Simulation summary

Task: estimate the WC result for orthorhombic tridymite (SiO2) (C2221) (+2% strain along [100], no Poisson relaxation).
Answer: elastic strain energy 0.923 meV/atom and σ_uniaxial (tensile > 0) 1.068 GPa

Q: What does GAM give for Cs2SiH6 (Fm-3m) (-1% axial strain in the [001] direction)?
A: The elastic strain energy is 0.175 meV/atom and the σ_uniaxial (tensile > 0) is -0.216 GPa.

Task: estimate the PBEsol result for Cd4HgSe2Te3 (R3m) (+1.2% axial strain in the [11-20] direction).
Answer: elastic strain energy 0.498 meV/atom and σ_uniaxial (tensile > 0) 0.476 GPa

Q: What does GFN1-xTB (tight binding) give for Bi3SbSe2Te4 (Pm) (biaxial ε_∥ = -2%, (010) plane)?
A: The elastic strain energy is 8.659 meV/atom and the mean in-plane normal stress in the tension-positive convention is -2.609 GPa.